Calculated properties

Crystal; System; Method; Remark; Result
single-silanol-terminated (101) surface of α-cristobalite SiO2 with a hydroxyl density of 4.9 nm⁻²; etch step (*O)3Si(CF3) + HCl(g) → (*O)2SiCl(CF3) + *OH (HCl breaking the Si-O back bond), computational cell spanning 1.63 nm² in the surface plane; r2SCAN+rVV10; -; "highest occupied orbital energy of the initial slab on the absolute vacuum scale -8.40 eV; E_LUMO − E_vac of the slab before reaction -1.65 eV; change in surface-normal dipole per cell at the TS vs. the pre-reaction surface (outward positive) -0.18 e Å"
wurtzite GaN doped with 33.3% Y on the cation sites; biaxially strained (+1%) (0001) film, single Ga32Y16N48 SQS, coherent polarization reversal through the layered hexagonal phase; HSE06 on r2SCAN+rVV10 geometries; not checked against measurements; energy barrier to polarisation reversal, ΔEb 290.1 meV per formula unit